Computed values

Within TASK, LiSbO2 [C2/c] is found to have a calculated difference between the minimum direct gap and the fundamental gap with the TASK functional of 0.34 eV.
Within DFT-r2SCAN, rhombohedral BaNb2O6 [R3m, rhombohedral] is found to have a max. k_t² of 54.9 %, a maximum longitudinal piezoelectric constant e33 of 7.52 C m⁻², a maximum effective transverse piezoelectric coefficient e31,f of 17.22 C m⁻², a g33,max of 116.8 mV m/N, a maximum piezoelectric energy-harvesting FOM (e31,f)²/(ε_0ε_r) of 147.8 GPa and a hydrostatic piezoelectric coefficient dh of 20.2 pC/N.
rhombohedral TlLaSe2 [R-3m, rhombohedral] (temperature: 600, bands: hse06, carriers: holes, doping: 19) was studied in r2SCAN's bands fitted to HSE06's (with spin-orbit coupling), where its HSE06+SOC band gap of the bands used equals 2.05 eV.
trigonal CsPbSb [P3m1, trigonal] was studied in r2SCAN+rVV10, where its G-modulus equals 11 GPa and its modulus of elasticity equals 28 GPa.
Within DFT-r2SCAN, hexagonal Hf2BeAs2 [P63/mmc, hexagonal] is found to have a calculated VBM–CBM gap of 0.00 eV.
Within DD-r2SCANH with spin-orbit coupling, tetragonal MgCdZn2Te4 [I-42m, tetragonal] is found to have an offset of the lowest direct gap above the band gap computed with DD-r²SCANH of 0.00 eV.
Within DFT-r2SCAN, Se2S [C2] is found to have a net spin moment of 0.00 μ_B/atom.
In experiments on NiS (phase not stated), the bulk modulus is 156 GPa. Within DFT-r2SCAN, cubic NiS [Fm-3m, cubic] is found to have a B0 of 111 GPa.
Within r2SCAN, intrinsic part, bands filled at 300 K, Pt3Ga2Sb [Cmcm] is found to have a σSH (r2SCAN) of 340 ħ/e S/cm and an unconventional spin Hall conductivity (r²SCAN, spin polarisation along the spin flow) of 342 ħ/e S/cm.
Within AMSET (on HSE06's bands), tetragonal ordered InAs0.5P0.5 [P-4m2, tetragonal] (wavelength: 850, thickness: 1500, diameter: 30, bias: 3, gap: HSE06, bands: hse06) is found to have a μn (photodiode) of 4903.6 cm²/Vs and a hole mobility in the photodiode of 191.8 cm²/Vs.
orthorhombic Ta3S2 [Aem2, orthorhombic] was studied in r2SCAN+rVV10 (remark: only rough, in a semimetal), where its second-highest principal plasma energy divided by the highest equals 0.88.
orthorhombic Sr2CaMn6O9 [Immm, orthorhombic] was studied in r2SCAN+U, where its B0 equals 118 GPa.
Within DFT-HSE06, Li2Ti3Pd2AuInAl2 [Imm2] is found to have a net spin moment of 0.00 μ_B/atom.
Within r2SCAN+rVV10, Ba11AlAs9 [Iba2] is found to have a net spin moment of 0.00 μ_B/atom.
cubic ordered ZnTe0.75Se0.25 [P-43m, cubic] (temperature: 300, grain: 50, mass of: Se, mass: 127.6) was studied in Boltzmann equation in r2SCAN+rVV10, with Se's mass set to 127.6, where its orientationally averaged lattice thermal conductivity κ_lat with boundary scattering in 50 nm grains and the mass of one element changed (r²SCAN-BTE, T = 300 K) equals 4.42 W m⁻¹ K⁻¹.
NbMoO4 [I41md] was studied in r2SCAN+U with independent particles and r2SCAN+U's gap, where absorption reaches 1 per μm (remark: by direct transitions alone, 0.08 eV above the indirect gap), where its threshold energy hν for an absorption coefficient of 1 per micron equals 1.66 eV.